First-principles data

HSE predicts that the (0 0 1) surface plane of Na2SrMgP2O8 (C2/c, monoclinic) (a half-occupied layer of Sr termination above O, from the bulk band edges) has a VBM depth below vacuum of 6.8 eV.
r²SCAN gives the (10-10) surface of La3AgGeS7 (P63) (ending in half a plane of Ag over S, from the bulk band edges) a VBM depth below vacuum of 5.1 eV.
HSE gives the (0 0 1) surface plane of chalcopyrite SnZnN2 (Zn (out of ZnSn) termination above 2 N, from the bulk band edges) a VBM depth below vacuum of 5.2 eV.
r2SCAN+rVV10 gives the (1 1 0) surface plane of Al2Cu2Te3S (C2, monoclinic) (Cu termination above Te, from the bulk band edges) a VBM depth below vacuum of 4.9 eV.
r2SCAN+U predicts that the (210) surface of Cs3NiF7 (P4/mbm) (ending in 2 F over Cs, F, Cs, Ni (out of CsNiF), F and F, from the bulk band edges) has a VBM depth below vacuum of 6.1 eV.
HSE predicts that the (0 0 1) surface plane of RuBi2O6 (C2/m, monoclinic) (Bi termination above O, from the bulk band edges) has a VBM depth below vacuum of 5.6 eV.
r2SCAN+U gives the (0 1 0) surface plane of URb2F6 (Cmcm, orthorhombic) (2 F termination above 2 Rb, from the bulk band edges) a VBM depth below vacuum of 4.5 eV.
HSE gives the (10-12) surface plane of VSe (P63/mmc, hexagonal) (Se termination above 2 V, from the bulk band edges) a VBM depth below vacuum of 5.1 eV.
HSE predicts that the (1 1 -1) surface plane of MnAg4Ge2S7 (Cc, monoclinic) (S termination above Ag, from the bulk band edges) has a VBM depth below vacuum of 6.4 eV.
r2SCAN+rVV10 gives the (10-2) surface of MoSbOF9 (P21/c) (ending in F over F, from the bulk band edges) a VBM depth below vacuum of 10.3 eV.
r2SCAN+rVV10 predicts that the (1 1 0) surface plane of BiTl3Cl6 (P42/m, tetragonal) (a half-occupied layer of Tl termination above Cl, from the bulk band edges) has a VBM depth below vacuum of 6.2 eV.
r²SCAN predicts that the (0001) surface plane of Zr7Sr2O16 (R-3, rhombohedral) (3 O termination above 3 Zr, from the bulk band edges) has a VBM depth below vacuum of 6.8 eV.
HSE gives the (110) surface of Ba4HfAs4 (P42/nmc) (ending in 2 Ba over 2 As, from the bulk band edges) a VBM depth below vacuum of 3.3 eV.
r2SCAN+U predicts that the (10-10) surface plane of 6H-Ru2NiBa3O9 (a half-occupied layer of Ba2Ni2 termination above O, from the bulk band edges) has a VBM depth below vacuum of 4.1 eV.
HSE gives the (102) surface of chalcopyrite AgGaSe2 (I-42d) (ending in Se over Ag2Ga2Se2, from the bulk band edges) a VBM depth below vacuum of 6.0 eV.
HSE predicts that the (1 0 -2) surface plane of ordered Hf0.25Ti0.75O2 (P-1, triclinic) (HfTiO6 termination above 2 Ti, from the bulk band edges) has a VBM depth below vacuum of 7.6 eV.
r2SCAN+rVV10 gives the (1 1 0) surface plane of cristobalite-like GeSe2 (I-42d, tetragonal) (a half-occupied layer of GeSe2 termination above GeSe2, from the bulk band edges) a VBM depth below vacuum of 6.1 eV.
r2SCAN+U predicts that the (1 1 -1) surface plane of Na2MnS2O8 (C2/c, monoclinic) (Na termination above O, O and SO2, from the bulk band edges) has a VBM depth below vacuum of 5.8 eV.
HSE gives the (1 0 1) surface plane of C5H10ErNO8 (P21, monoclinic) (O (out of NO2) termination above 2 O (out of C2H5O2), a half-occupied layer of H, C, C2H5 (out of C2H5O2), NO (out of NO2) and 2 O, from the bulk band edges) (remark: 4f levels left out) a VBM depth below vacuum of 8.6 eV.
r²SCAN gives the (1 0 0) surface plane of Al4Sr3O9 (P-1, triclinic) (O termination above Sr, from the bulk band edges) a VBM depth below vacuum of 5.5 eV.
HSE gives the (010) surface of MgZn2Te3 (Cc) (ending in ZnTe over ZnTe, from the bulk band edges) a VBM depth below vacuum of 5.9 eV.
HSE gives the (1 0 1) surface plane of MnRb3H5 (I4/mcm, tetragonal) (a half-occupied layer of H termination above H and Rb, from the bulk band edges) a VBM depth below vacuum of 4.9 eV.
r²SCAN gives the (1 0 -1) surface plane of SrSeO3 (P21/m, monoclinic) (Se termination above 2 O, from the bulk band edges) a VBM depth below vacuum of 6.2 eV.
HSE gives the (11-20) surface plane of WScN3 (R3c, rhombohedral) (a half-occupied layer of N termination above a half-occupied layer of N and N, from the bulk band edges) a VBM depth below vacuum of 6.9 eV.
r2SCAN+U gives the (0 0 1) surface plane of FeCuAg2F7 (C2/c, monoclinic) (a half-occupied layer of F termination above F and F, from the bulk band edges) a VBM depth below vacuum of 6.8 eV.
r²SCAN predicts that the (0 1 0) surface plane of VBaS3 (Cmc21, orthorhombic) (S termination above Ba, from the bulk band edges) has a VBM depth below vacuum of 4.0 eV.
HSE gives the (0 0 1) surface plane of URbO3Cl (P21/m, monoclinic) (Cl termination above RbO, from the bulk band edges) a VBM depth below vacuum of 8.0 eV.
r²SCAN predicts that the (1 0 0) surface plane of ordered Mg0.5Zn0.5S (Pmc21, orthorhombic) (MgS termination above ZnS, from the bulk band edges) has a VBM depth below vacuum of 6.2 eV.
r²SCAN predicts that the (10-11) surface plane of BaGe7P12 (R-3, rhombohedral) (Ge termination above P, from the bulk band edges) has a VBM depth below vacuum of 5.3 eV.
r²SCAN gives the (11-1) surface of Be2Sn2AsP3 (C2) (ending in P over Be, from the bulk band edges) a VBM depth below vacuum of 5.2 eV.
r²SCAN gives the (0 0 1) surface plane of TiZn2O4 (Imma, orthorhombic) (Zn termination above 2 O, from the bulk band edges) a VBM depth below vacuum of 6.1 eV.
r²SCAN predicts that the (1 1 0) surface plane of Ga2CuAgSe4 (I-4, tetragonal) (Se termination above CuGa, from the bulk band edges) has a VBM depth below vacuum of 5.3 eV.